DFT results

Formula; Space group; Method; Remark; ω_max(Γ) [cm-1]
L12 CrPd3; -; DFT (PBEsol); "not the ground state; without LO-TO splitting"; 229
W2IrPt; Cmmm; DFT (PBEsol); without LO-TO splitting; 199